First-principles data

According to WC, ordered Cs₁.₅K₀.₂₅Na₀.₂₅S [I4̄2m] has a CBM effective mass of 0.35 m_e. At the mTASK level, Hf2CN4 [P-3m1] shows a CBM effective mass of 0.76 m_e. At the mTASK level, ordered ZrSe₀.₅S₀.₅ [Pc] (remark: doubtful: the gap is so narrow that the bands may be inverted) shows a CBM effective mass of 0.52 m_e. According to rev-vdW-DF2, ZrSnPtSe₆ [Cm] has a CBM effective mass of 0.64 m_e. At the r2SCAN+D3(BJ)-ATM level, ordered W₀.₆Mo₀.₄S₂ [Cm] (remark: doubtful) shows a CBM effective mass of 0.68 m_e. According to r²SCAN, SrScCuTe₃ [Cmcm] has a CBM effective mass of 0.62 m_e. According to GGA-PBEsol, Cs₃AgAuI [C2/c] (remark: doubtful) has a CBM effective mass of 0.77 m_e. At the GGA-PBEsol level, PbCd₃Se₂S₂ [Pmm2] shows a CBM effective mass of 0.21 m_e. At the r2SCAN+D3(BJ)-ATM level, LaAuO [P4/nmm] (remark: doubtful) shows a CBM effective mass of 0.32 m_e. According to PBEsol+D3, ZnSiO₃ (zinc metasilicate) [Ibam] (remark: doubtful: the cells may differ in a second way, such as a distortion that only some of them made, so their differences needn't come from the stated change) has a CBM effective mass of 0.48 m_e. According to HSE03, SiAsS [P1̄] has a CBM effective mass of 0.52 m_e. At the HSE06+D3 level, a sheet of GaSe2 [P-1] (2 layers) shows a CBM effective mass of 0.30 m_e. According to GLLB-SC, PbCl2F [I4/mmm] has a CBM effective mass of 0.33 m_e. According to optB86b-vdW, beta-zinc orthoarsenite has a CBM effective mass of 0.92 m_e. According to LDA, Li₃WO₃F₃ [R3] (remark: doubtful) has a CBM effective mass of 5.96 m_e. According to r2SCAN+D3(BJ), RhGaSe₃ [P2₁/m] (remark: doubtful) has a CBM effective mass of 0.55 m_e. At the HSE level, ordered AlP₀.₂₅As₀.₅Sb₀.₂₅ [I4̄2m] shows a CBM effective mass of 0.26 m_e. According to MGGAC, RbTeS₂ [P1] has a CBM effective mass of 0.90 m_e. At the r2SCAN+rVV10 level, ordered GeS₀.₂₅Se₀.₇₅ [Cmc2₁] shows a CBM effective mass of 0.26 m_e. At the HSEsol level, Li₂TeF₆ [P3̄1m] (remark: doubtful) shows a CBM effective mass of 1.30 m_e. According to GAM, Cs2CaCl2I2 [I4/mmm] has a CBM effective mass of 0.35 m_e. At the SCAN+rVV10 level, ordered Sn₀.₄Ge₀.₆Se₀.₂Te₀.₈ [R3m] shows a CBM effective mass of 0.31 m_e. In the lab, SiO2 (amorphous) shows an electron mass of 0.5 m_e (film, tunnelling effective mass, thermally grown thin oxide, Fowler-Nordheim tunnelling). At the r²SCAN level, SiO₂ (silica) [P2₁2₁2₁] shows a CBM effective mass of 0.54 m_e. According to HISS+SOC, MgBeZnTe₃ [P3m1] has a CBM effective mass of 0.39 m_e. According to r²SCAN, SiP (silicon phosphide) [R3m] has a CBM effective mass of 0.31 m_e. At the GGA-PBEsol level, In₄Al₄PNAs₆ [I4̄2m] (remark: doubtful: the gap is so narrow that the bands may be inverted) shows a CBM effective mass of 0.04 m_e. According to HISS, GaAl₂As₃ [Pmn2₁] (remark: doubtful) has a CBM effective mass of 0.32 m_e. According to r²SCAN, Mg2Cd2STe3 [Cm] has a CBM effective mass of 0.18 m_e. According to rVV10, AsSeCl [P3m1] has a CBM effective mass of 0.30 m_e. At the rev-vdW-DF2 level, a nanosheet of GeBiSbTe₄ [C2/m] (number of layers: 1) shows a CBM effective mass of 0.09 m_e. According to HSE, IrAsTe [Pmn2₁] has a CBM effective mass of 0.40 m_e. According to r²SCAN, Fr2Ag4Cu2Te3S [Cm] has a CBM effective mass of 0.53 m_e.